| formula | case | theory | remark | result |
|---|---|---|---|---|
| thermal ALD of Rh on Rh(111) from RhH(PF3)4, then O3 | doses: 10 Pa for 2 s then 100 Pa for 10 s, with 5 s purges | a mean-field microkinetic model on optB88-vdW//rev-vdW-DF2 (worse than guessing on published processes) | this model missed its lab check; no growth of Rh, with solid RhO2 favoured; that may be false, as this functional puts deposition too far uphill; the precursor alone deposits more if its residues can form a compound | net growth per cycle of rhodium at a deposition temperature of 300 °C 0.10 atoms/nm²; net growth per cycle of rhodium at a deposition temperature of 400 °C 0.093 atoms/nm² |
| AB-type thermal ALD process (A = RhH(PF3)4, B = SiH3Cl) for RhSi on Si-terminated RhSi(011) in the MnP structure (lattice constants b < a < c) | doses: 10 Pa for 2 s then 100 Pa for 10 s, with 5 s purges | a mean-field microkinetic model on r2SCAN+rVV10//rev-vdW-DF2 (worse than guessing on published processes) | this model missed its lab check; growth from the precursor alone may be false; no growth of RhSi, with solid SiP favoured; that may be false, as this functional puts deposition too far uphill | net growth per cycle of rhodium at a deposition temperature of 200 °C 0.00 atoms/nm²; net growth per cycle of silicon at a deposition temperature of 200 °C 0.00 atoms/nm² |